Calculated properties

o-hafnia (#29), defect pair of Sr incorporated on the Hf sublattice and Y incorporated on the Hf sublattice (Sr_Hf–Y_Hf), charge 0, spin 1/2, about C1 symmetry, nucleus: O with 2 Hf at 2.10 to 2.12 Å, 1 O at 2.33 Å and 1 Sr at 2.47 Å, with the most spin by r²SCAN on HSE06 geometries (remark: a lower, rearranged state exists; the electron may be partly the host's own) → ¹⁷O C_Q -10.5 MHz, Voronoi spin population of the atom 0.629 electrons